{"formula": "cubic AgCu₂Al", "sg": "F-43m", "xc": "PBE", "E_form [eV per atom]": -0.1}
{"formula": "cubic Li₂AuAs", "sg": "Fm-3m", "xc": "r2SCAN+D3(BJ)", "E_form [eV per atom]": -0.5}
{"formula": "HfSiC2", "sg": "P3m1", "xc": "AM05", "remark": "doubtful: it includes the strain energy of another functional's geometry", "E_form [eV per atom]": -0.1}
{"formula": "cubic MgZnAl₄S₈", "sg": "F-43m", "xc": "PBE", "E_form [eV per atom]": -1.1}
{"formula": "tetragonal Ga₂PN", "sg": "P-4m2", "xc": "PBE", "E_form [eV per atom]": -0.2}
{"formula": "orthorhombic GeSb₂Se₂Te₂", "sg": "Imm2", "xc": "PET-OMAD-S (machine-learned potential)", "E_form [eV per atom]": -0.1}
{"formula": "tetragonal GeInSbSe₄", "sg": "I-4m2", "xc": "PET-OMat-S (machine-learned potential)", "E_form [eV per atom]": -0.2}
{"formula": "trigonal Cd₂BeS₂Se", "sg": "P3m1", "xc": "PET-OMat-S (machine-learned potential)", "E_form [eV per atom]": -0.6}
{"formula": "Ga4P3", "sg": "R-3m", "xc": "rev-vdW-DF2", "E_form [eV per atom]": -0.1}
{"formula": "monoclinic LuTaO₄", "sg": "P2₁/c", "xc": "SevenNet-0 (machine-learned potential)", "E_form [eV per atom]": -3.3}
{"formula": "rhombohedral Hg₂Zn₅STe₆", "sg": "R3m", "xc": "SevenNet-0+D3(BJ) (machine-learned potential)", "E_form [eV per atom]": -0.3}
{"formula": "monoclinic Mg₅Sn₂O₇", "sg": "C2/m", "xc": "r2SCAN", "E_form [eV per atom]": -2.3}